{"formula": "BaAu3Si", "sg": "No. 107", "xc": "OFR2", "formation energy [eV per atom]": -0.56}